clean NiSi(010) (Pnma setting, b the shortest axis), surface Si atom (bonded to 4 Ni and Si, and to Cl of the adsorbate; 0.1 Å above the adsorbate-free surface's top heavy atom) beside reacted MoOCl4 (split into Cl3MoO (on Ni and Si) and Cl (on Si)), surface coverage 0.89 nm⁻²
functional: RPBE ΔSCF on r²SCAN+rVV10 geometries
remark: its lab check passed, but had no case like this; the thin slab distorts; the surface is metastable, as it has a lower form; other products may be lower
binding energy of the Si 2p3/2 photoemission line (zero at the Fermi level, calibrated using one measured line): 99.84 eV
Si 2p3/2 core-level shift with respect to the substrate line: 0.17 eV

SiO2 on polar GaN surfaces, Si atom (bonded to 3 O at 1.62 to 1.65 Å; 1.4 Å from the defect's centre; 4.0 Å into the amorphous SiO2 from the interface at the Ga face (0001) of GaN) at an O vacancy (charge 0; 3.6 Å into the amorphous SiO2 from the interface at the Ga face (0001) of GaN) in a stack
functional: PBEsol ΔSCF on HSE06 geometries
remark: atoms' shifts narrowly missed their lab check; one small model of the interface; the frozen core made Si's shifts 12% too large in test molecules
Si 2p chemical shift from the average binding energy in the bulk-like region of the amorphous SiO2 in the absence of the defect: -0.89 eV
Si 2p core-level shift in the initial-state approximation, relative to the average for atoms inside the amorphous SiO2 in the absence of the defect: -0.10 eV
Si 2p CLS, screening part (ref. mean line inside defect-free a-SiO2): -0.79 eV

Al-doped rutile TiO2 with 2 Al replacing Ti and 1 O vacancy per 16 formula units, lowest-energy configuration found, (101) film coherently strained to SnO2, space group P1
functional: r²SCAN+rVV10
remark: not checked against measurements; the rutile cell can't hold a distortion that may lower it; for one orientation of the dopants
average distance from Al to its bonded neighbors: 1.926 Å
shortest Al–X bond (X = any bonded atom): 1.849 Å
effective coordination number (ECN) of aluminum: 5.8
maximum displacement d_max of Al from its ideal site: 0.11 Å
average distance from Ti to its bonded neighbors: 1.935 Å
shortest Ti–X bond (X = any bonded atom): 1.725 Å

amorphous SiO2 with 4.1 OH per nm², reaction O-Si(nPr)(OMe)2* + H2O → O-Si(nPr)(OH)(OMe)* + MeOH (co-reactant's ligand exchange; following O-H* + Si(nPr)(OMe)3 → O-Si(nPr)(OMe)2* + MeOH; the grafted Si is bonded to one O of the surface), 1.45 nm² cell
functional: transition-state theory on ωB97M-V//r²SCAN+rVV10 with a CCSD(T) cluster correction
remark: r2SCAN+rVV10 missed its lab check on barriers; one patch of a glass that a learned potential made
log10 of the surface reaction rate constant in s⁻¹, starting from the adsorbed state, at 300 °C: 2.5
log10 of the surface reaction rate constant in s⁻¹, starting from the adsorbed state, at 400 °C: 3.8